Compound; Symmetry; Case; Method; Remark; Result
magnesium zinc oxide MgZn2O3; Pmm2, orthorhombic; Ag substitutional on Zn (site 3 of 3), with 6.25% silver; PBEsol; -; "net spin moment of the cell 1 μB; largest spin moment on one atom 0.267 μB"
HfSi2N4; Pm, monoclinic; Ga substitutional on Si (site 4 of 4), with 25% gallium; LDA; doubtful; "net spin moment of the cell 0.434 μB; largest spin moment on one atom 0.214 μB"
CuPt-ordered In0.5Ga0.5P; -; neutral vacant In site, periodic cell with 28 atoms; PBEsol; doubtful: the moment doesn't fit the electron count, so bands are partly filled on this k-mesh; "net spin moment of the cell 0.690 μB; largest spin moment on one atom 0.144 μB"
indium gallium aluminum nitride In4Ga3AlN8; P-4, tetragonal; neutral vacant Ga site (site 2 of 2), periodic cell with 32 atoms; r²SCAN; -; "net spin moment of the cell 1.074 μB; largest spin moment on one atom 0.243 μB"
Al2CS; Cm, monoclinic; neutral vacant Al site (4-fold site), (11-20) biaxial strain ε = -1.6% (indexed on the ordered crystal's axes), 32 atoms per cell; PBEsol; doubtful: the moment doesn't fit the electron count, so bands are partly filled on this k-mesh; "net spin moment of the cell 1.215 μB; largest spin moment on one atom 0.534 μB"
ordered WSe1.25Te0.75; P3m1, trigonal; Bi substitutional on Se (site 3 of 5), 1 of 15 replaced; LDA; doubtful; "net spin moment of the cell 0.496 μB; largest spin moment on one atom 0.126 μB"
Y3In2N5; R-3m; Pb substituting for In, 1 in 6; r²SCAN; -; "net spin moment of the cell 1 μB; largest spin moment on one atom 0.155 μB"
copper indium gallium oxide Cu4InGa3O8; C2/m, monoclinic; neutral vacant Ga site (site 1 of 2), periodic cell with 32 atoms; r2SCAN+D4; doubtful; net spin moment of the cell 3 μB
Li4SSe; R-3m; P substituting for S, 1 in 4; PBE; -; "net spin moment of the cell 1 μB; largest spin moment on one atom 0.280 μB"
SnO2; Cmmm; Ga substituting for Sn (site 2 of 2), under -2.4% of biaxial strain in the (110) plane, 1 in 8; r²SCAN; doubtful; "net spin moment of the cell 0.185 μB; largest spin moment on one atom 0.063 μB"
ordered Sn0.5Ge0.5O2; P-421m, tetragonal; neutral vacant Sn site, periodic cell with 24 atoms; PBE; -; "net spin moment of the cell 3.965 μB; largest spin moment on one atom 0.360 μB"
magnesium aluminum niobium oxide Mg2AlNbO6; R3, rhombohedral; Cu substitutional on Mg (site 2 of 2), 1 of 8 replaced; PBE; -; "net spin moment of the cell 1 μB; largest spin moment on one atom 0.603 μB"
Ba3SiO5; I4/mcm; Sb substituting for Si, 1 in 4; LDA; -; "net spin moment of the cell 1 μB; largest spin moment on one atom 0.212 μB"
rock-salt barium monotelluride; Fm-3m, cubic; neutral vacant Te site, periodic cell with 32 atoms; LDA; doubtful: the moment doesn't fit the electron count, so bands are partly filled on this k-mesh; "net spin moment of the cell 0.750 μB; largest spin moment on one atom 0.016 μB"
potassium copper antimonide K5CuSb2; R-3m, rhombohedral; Pb substitutional on Cu, +1.2% biaxial strain in the (0001) plane (indexed on the ordered cell), 25% Pb doping; rev-vdW-DF2+U; -; "net spin moment of the cell 0.998 μB; largest spin moment on one atom 0.285 μB"
defect chalcopyrite cadmium selenogallate; -; neutral vacant Ga site (site 1 of 2), periodic cell with 35 atoms; PBE0@PBE; doubtful; net spin moment of the cell 1 μB
indium gallium aluminum oxide In2GaAlO4; P-3m1, trigonal; neutral vacant Ga site, periodic cell with 32 atoms; PBEsol0; -; "net spin moment of the cell 3 μB; largest spin moment on one atom 0.322 μB"
A-type lanthanum sesquioxide; -; Sr substitutional on La, with 16.7% strontium; PBE+D4; -; "net spin moment of the cell 1 μB; largest spin moment on one atom 0.127 μB"
AlLiC2O6; R-3, rhombohedral; P substitutional on O, 1 of 24 replaced; LDA; -; "net spin moment of the cell 1 μB; largest spin moment on one atom 0.358 μB"
ordered Ge0.75Si0.25O2; C2, monoclinic; Bi substitutional on Ge (site 2 of 2), with 16.7% bismuth; SCAN; -; "net spin moment of the cell 1 μB; largest spin moment on one atom 0.288 μB"
MgTaNbO6; P-421m; neutral Mg-on-Ta antisite, 36-atom cell; HSE06; doubtful; net spin moment of the cell 1 μB
3C-SiC; F-43m; B substituting for C, 1 in 16; PW91; doubtful; "net spin moment of the cell 0.334 μB; largest spin moment on one atom 0.020 μB"
indium gallium aluminum nitride InGaAl2N4; Pm, monoclinic; neutral vacant In site, periodic cell with 32 atoms; PBE; -; "net spin moment of the cell 3 μB; largest spin moment on one atom 0.234 μB"
Al3Ga2P3As2; Imm2, orthorhombic; neutral P self-interstitial, periodic cell with 30 atoms; PBEsol; doubtful: the moment doesn't fit the electron count, so bands are partly filled on this k-mesh; "net spin moment of the cell 0.571 μB; largest spin moment on one atom 0.076 μB"
cubic ruthenium ditelluride; -; neutral vacant Ru site, periodic cell with 24 atoms; PBEsol; doubtful; "net spin moment of the cell 0.264 μB; largest spin moment on one atom 0.025 μB"
VTl2CS; P-6m2, hexagonal; P substitutional on C, 1 of 7 replaced; HSE06; -; "net spin moment of the cell 8.168 μB; largest spin moment on one atom 1.265 μB"
M'-yttrium orthotantalate; -; neutral vacant Y site, periodic cell with 24 atoms; r²SCAN; -; "net spin moment of the cell 3 μB; largest spin moment on one atom 0.469 μB"
cadmium mercury zinc sulfide Cd2HgZn2S5; R3m, rhombohedral; Ag substitutional on Zn (site 2 of 2), 1 of 8 replaced; r2SCAN+D3(BJ); doubtful; "net spin moment of the cell 0.434 μB; largest spin moment on one atom 0.084 μB"
α-trisilicon tetranitride; -; neutral vacant Si site (site 2 of 2), periodic cell with 28 atoms; PBEsol+D3(BJ); -; "net spin moment of the cell 4 μB; largest spin moment on one atom 0.322 μB"
lithium silver beryllium phosphide Li3AgBe4P4; I4mm, tetragonal; neutral vacant P site (site 1 of 3), periodic cell with 24 atoms; PBEsol+D3; -; "net spin moment of the cell 0.903 μB; largest spin moment on one atom 0.158 μB"
HfZrSSe3; P3m1; neutral Hf vacancy, 24-atom cell; LDA; doubtful; "net spin moment of the cell 0.015 μB; largest spin moment on one atom 0.001 μB"
hafnium zirconium titanium oxide Hf2ZrTiO8; Pmm2, orthorhombic; N substitutional on O (site 2 of 6), 1 of 16 replaced; PW91; -; "net spin moment of the cell 1 μB; largest spin moment on one atom 0.721 μB"